First-principles data

## MgS2Sn, free-standing 2D crystal, +4% uniaxial strain along the shortest lattice vector
DFT (r2SCAN) results
remark: doubtful
CBM depth below vacuum: 4.60 eV

## GeSb2SeTe3 [R3m, No. 160], uniaxial [0001] strain of +1.2%
DFT-PBEsol results
unit cell dimension a: 4.167 Å
unit-cell parameter c: 38.88 Å
theoretical density: 6.627 g cm⁻³
mean nearest-neighbor separation: 2.917 Å
minimum distance from Sb to its nearest neighbors: 2.833 Å
longest Sb bond length in the first coordination shell: 3.123 Å

## KNbO6SrW [F-43m, No. 216]
DFT-PBE results
average DOS within approximately ±0.2 eV of the Fermi level: 0.243 states/eV per atom

## In2SeS [P3m1], at 6 GPa
PET-OMAD-S+D3(BJ) (machine-learned potential) results
V/N: 23.1 Å³ per atom

## CaO6Ru2Sr [Imm2, No. 44]
DFT (r2SCAN) results
remark: doubtful: it includes the strain energy of another functional's geometry
heat of formation: -2.06 eV per atom

## BaFe2P2I2 [Immm]
DFT-PBEsol results
V/N: 25.8 Å³ per atom

## CdZnAl4O8 [F-43m], +3% uniaxial strain along [110]
DFT-PBE results
remark: doubtful
directionally averaged hole effective mass (harmonic mean): 0.888 m_0

## Al2Ga3InP6 [Cm, No. 8], (100) plane strained biaxially by +0.8%
DFT-PBE results
directionally averaged hole effective mass (harmonic mean): 0.240 m_0
E(ε) − E(0): 1.388 meV per atom
average in-plane stress (tensile positive): 1.322 GPa

## Ge2Ir3SiTi3 [P3, No. 143]
optB88-vdW results
V/N: 15.5 Å³ per atom

## CrN2Ti [P63/mmc, No. 194], in the unit cell of CrMoN2
DFT-PBE results
average DOS within approximately ±0.2 eV of the Fermi level: 0.624 states/eV per atom
spin polarization around the Fermi energy: -27.22 %
highest spin magnetic moment among all atomic sites: 1.456 Bohr magnetons

## Ba3Fe2O14Si4 [C2, No. 5]
PBE+U results
unit cell dimension a: 14.84 Å
b-axis lattice constant: 8.125 Å
unit-cell parameter c: 5.293 Å
conventional unit-cell parameter β: 92.00 °

## CaMg14W [P-6m2, No. 187]
DFT (LDA) results
heat of formation: 0.17 eV per atom

## O8TaW3 [P2/m, No. 10]
DFT-PBE results
remark: without LO-TO splitting
highest Γ-point phonon frequency: 683 1/cm

## WSTe, sheet
DFT-PBEsol results
remark: doubtful
CBM depth below vacuum: 3.10 eV

## Al2BiNi4Sb [Pm, No. 6], uniaxial [001] strain of +0.5%
PET-OMat-S (machine-learned potential) results
E(ε) − E(0): 0.103 meV per atom
uniaxial tensile stress (negative in compression): 0.433 GPa

## MoO6Re [P4/mmm, No. 123], (001) plane strained biaxially by +1%
DFT-PBE results
V/N: 14.0 Å³ per atom

## Ge9C [Cm], +1.5% biaxial strain in the (010) plane
GFN1-xTB (tight binding) results
V/N: 22.1 Å³ per atom

## AsBeLi [P4/nmm, No. 129], uniaxial [100] strain of -1%
DFT (LDA) results
remark: without LO-TO splitting
highest Γ-point phonon frequency: 576 1/cm

## ordered Cd0.5Mg0.5Cl2, free-standing 2D crystal, in-plane εxx = εyy = +0.8%
RPBE results
E(ε) − E(0): 0.656 meV per atom
average in-plane stress σ2D (+ tensile, − compressive): 0.296 N/m

## ZrCl (zirconium monochloride), free-standing 2D crystal, in-plane εxx = εyy = +1.6%
DFT (LDA) results
lowest zone-center optical phonon frequency (negative if imaginary): 86.74 1/cm

## K2AgGaF6 [Fm-3m], on the lattice of K2AgInF6
PET-OMat-S+D3(BJ) (machine-learned potential) results
remark: without LO-TO splitting
highest Γ-point phonon frequency: 472 1/cm

## N3Ru2Ta4 [C2/m, No. 12]
DFT (r2SCAN) results
calculated electronic band gap: 0.00 eV

## Cr2MnP3 [P-3m1, No. 164], in the unit cell of Cr2MnAs3
DFT-PBEsol results
spin polarization around the Fermi energy: 15.18 %
highest spin magnetic moment among all atomic sites: 2.603 Bohr magnetons

## B2C2CoSc3 [Imm2, No. 44]
DFT-PBEsol results
average DOS within approximately ±0.2 eV of the Fermi level: 0.646 states/eV per atom